DFT results

amorphous InGaZnO4 of low density (4.75 g/cm³), hydroxyl's O at interstitial H (charge +1) by LAK ΔSCF on r2SCAN geometries (remark: a learned potential made the glass; some sites aren't minima in HSE06; some sites include a lasting rearrangement of the glass) => scatter (1σ) of the core-level O 1s binding-energy shift (over 32 sites) 0.33 eV